compound & system & theory & remark & passivation reaction energy (negative if exothermic) exchanging atoms with H2 molecules and O2 molecules (Fermi level at mid-gap of 4H-SiC) [eV] & passivation reaction energy (negative if exothermic) from H2O (Fermi level at mid-gap of 4H-SiC) [eV] \\
\hline
O vacancy with added H and OH near the interface of SiO2 on the polar faces of 4H-SiC & 0.9 Å from interface 1 on the amorphous SiO$_{2}$ side, Si-face (0001) 4H-SiC/SiO$_{2}$ interface & HISS & one site in one model; a lower structure may be missing; not checked against measurements & -4.85 & -2.09 \\